With hybrid DFT (HSE06), we obtain for oxygen substituting for nitrogen (O_N) in β-Si3N4 in P63/m, hexagonal (on the 2c site with 3 Si neighbours at a mean 1.73 Å) a shortest O–Si separation, defect charge -1 of 1.63 Å and an oxygen displacement from the lattice site in the -1 charge state of 0.21 Å.
Calculations on the second transition state in the aqueous oxidation of the Si-Si bond of Si(SiH3)(SnH3)(OH)-SiH3 (a cluster model of SiGeSn) by peracetic acid (3 further explicit waters, etchant at 1 mol/L, multistep oxidation; at this point: Si-O forms, Si-Si breaks, O-O breaks and 2 H transfers) with ωB97M-V/SMD//B3LYP-D4 yield a Si–Si(leaving group) Wiberg bond index of 0.80, an IAO charge on the central Si atom of 0.81 e and a partial charge on the leaving silicon from intrinsic atomic orbital analysis of 0.38 e.